Computed values

CrRh4Ga3 [R-3m], neutral gallium on the rhodium site (Ga_{Rh}) (8-fold site), 32 atoms/cell by r²SCAN+rVV10 => electronic DOS in a window of about ±0.4 eV centered on the Fermi energy 0.462 states/eV per atom, spin polarization near the Fermi level 36.57 %, total magnetic moment per cell 14.41 μ_B, largest local spin magnetic moment μ_spin 3.215 μ_B